DFT results

crystal & symmetry & case & functional & computed electronic band gap [eV] \\
\hline
ordered Hf0.5Ti0.5Si & P21/m, monoclinic & biaxial ε_∥ = +1.2%, (001) plane & r²SCAN & 0.00 \\